1. ordered Mg0.5Zn0.5O in P4mm, #99, under uniaxial strain of +1.5% in the [001] direction: PBEsol mean lateral strain ε_lat -0.452 %